transition-state theory on optB88-vdW//r2SCAN+rVV10 gives the reaction [CH3S]* + HfCl4 → Cl* + [CH3S]HfCl3 at a full inhibitor layer of methanethiol (bound by MeSH + OH* → CH3S* + H2O; 3.3 per nm²) on non-crystalline HfO₂ with 6.7 surface OH groups per square nanometer (10 Pa gas pressure, 1.19 nm² cell) (remark: not checked against measurements; from a constrained structure, not a true saddle; one patch of a glass that a learned potential made; the constraint may raise the top; the products lie above the transition state; with estimated vibrations) a log10 of the surface reaction rate constant relative to the adsorbed state, k in s⁻¹, T = 250 °C of 2.8.